Calculated properties

Rb–Te pair (neutral atoms, isolated), lowest electronic state found, relative to the separate atoms | scalar-relativistic LDA (remark: not checked against measurements) | E_int at R = 1.3 Å 77.14 eV | E_int at R = 1.4 Å 53.06 eV | E_int at R = 1.5 Å 36.45 eV | E_int at R = 1.6 Å 25.04 eV | E_int at R = 1.8 Å 11.70 eV | E_int at R = 2 Å 4.832 eV
V–Hg pair (neutral atoms, isolated), lowest electronic state found, relative to the separate atoms | scalar-relativistic LDA (remark: not checked against measurements) | E_int at R = 2.2 Å 0.120 eV | E_int at R = 2.4 Å -0.487 eV | E_int at R = 2.6 Å -0.660 eV
Cs–Bi pair (neutral atoms, isolated), lowest electronic state found, relative to the separate atoms | scalar-relativistic r2SCAN (remark: not checked against measurements) | E_int at R = 0.9 Å 630.5 eV | E_int at R = 1 Å 405.7 eV | E_int at R = 1.1 Å 266.8 eV
an isolated pair of neutral Br and Bi atoms, lowest electronic state found, relative to the separate atoms | scalar-relativistic Hartree-Fock (remark: not checked against measurements; lacks spin-orbit coupling, which matters here) | E_int at R = 1.8 Å 10.09 eV | E_int at R = 2 Å 3.275 eV | E_int at R = 2.2 Å 0.190 eV | E_int at R = 2.4 Å -1.026 eV
an isolated pair of neutral Cu and Sr atoms, lowest electronic state found, relative to the separate atoms | scalar-relativistic MP2 (remark: not checked against measurements) | E_int at R = 2 Å 0.903 eV | E_int at R = 2.2 Å -0.282 eV | E_int at R = 2.4 Å -0.901 eV
He–Ar pair (neutral atoms, isolated), lowest electronic state found, relative to the separate atoms | scalar-relativistic r2SCAN (remark: this method missed its lab check on noble gases' repulsion below 80 eV) | E_int at R = 0.6 Å 77.22 eV | E_int at R = 0.7 Å 50.25 eV | E_int at R = 0.8 Å 35.72 eV | E_int at R = 0.9 Å 26.70 eV | E_int at R = 1 Å 19.82 eV | E_int at R = 1.1 Å 14.68 eV
P–Au pair (neutral atoms, isolated), lowest electronic state found, relative to the separate atoms | scalar-relativistic Hartree-Fock (remark: not checked against measurements) | E_int at R = 0.6 Å 939.7 eV | E_int at R = 0.7 Å 560.9 eV | E_int at R = 0.8 Å 347.5 eV | E_int at R = 0.9 Å 214.8 eV | E_int at R = 1 Å 133.3 eV | E_int at R = 1.1 Å 83.22 eV
an isolated pair of neutral Al and Ir atoms, lowest electronic state found, relative to the separate atoms | scalar-relativistic PBE0 (remark: not checked against measurements) | E_int at R = 0.25 Å 9386.8 eV | E_int at R = 0.3 Å 5992.5 eV | E_int at R = 0.35 Å 4022.6 eV | E_int at R = 0.4 Å 2804.5 eV | E_int at R = 0.45 Å 1997.5 eV | E_int at R = 0.5 Å 1444.3 eV